Computed values

Within HSE, GdBO3 (gadolinium borate) (space group Pnma) is found to have a calculated band gap of 6.51 eV.